{"formula": "ScInS2", "sg": "P63/mmc, No. 194", "case": "+0.5% biaxial strain in the (10-10) plane", "xc": "LDA", "m_e* [m_0]": 0.42}
{"formula": "C8H4N2Se2", "sg": "P21/c, No. 14", "case": "at 1 GPa", "xc": "HSE06+D3", "V/N [Å3/atom]": 11.9}
{"formula": "Pt2Ir3Al5", "sg": "P4/mmm, No. 123", "xc": "PBEsol", "DOS near E_F (about ±0.2 eV) [states/eV per atom]": 0.217}
{"formula": "Sr4ZnCdSi4O2S12", "sg": "P-4, No. 81", "xc": "r2SCAN+rVV10", "ΔH_f [eV per atom]": -1.77}
{"formula": "U2CoS5", "sg": "C2/c, No. 15", "case": "+4.5% biaxial strain in the (001) plane, other dimensions held", "xc": "r2SCAN", "theoretical electronic band gap [eV]": 0.00}
{"formula": "BaSrTa2O6", "sg": "P4/mmm, No. 123", "xc": "r2SCAN", "lattice parameter a [Å]": 4.067, "unit cell dimension c [Å]": 8.130, "theoretical density [g/cm^3]": 8.432, "mean nearest-neighbour (NN) spacing [Å]": 2.193}
{"formula": "SnV2S5Te", "sg": "P3m1", "case": "+0.5% biaxial strain in the (0001) plane", "xc": "LDA", "DOS near E_F (about ±0.2 eV) [states/eV per atom]": 0.642, "spin polarisation near the Fermi level [%]": -31.50, "maximum atom-resolved spin moment [μ_B]": 0.501}
{"formula": "L10 TiRh", "case": "+3% uniaxial strain along [001]", "xc": "PBEsol", "Fermi velocity averaged over the Fermi surface [10⁵ m/s]": 3.636, "energy relative to the unstrained structure [meV atom⁻¹]": 6.195, "uniaxial stress (+ tensile, − compressive) [GPa]": 4.795}
{"formula": "Pb3S2Te", "sg": "P-3m1, No. 164", "case": "P-3m1 order with 17% unlike pairs", "xc": "HSE06", "theoretical density [g/cm^3]": 7.758, "mean nearest-neighbour (NN) spacing [Å]": 3.055, "lattice parameter a [Å]": 4.344, "unit cell dimension c [Å]": 21.30}
{"formula": "Fe3GaAl2", "sg": "P4/mmm, No. 123", "xc": "MS-PBEl", "remark": "doubtful", "total magnetic moment per atom [μ_B/atom]": 0.35}
{"formula": "WIr3Co2", "sg": "C2/m, No. 12", "xc": "MACE-MPA-0 (machine-learned potential)", "ΔH_f [eV per atom]": -0.02}
{"formula": "MgLa2SiO6", "sg": "R-3, No. 148", "xc": "PBEsol", "ΔH_f [eV per atom]": -3.28}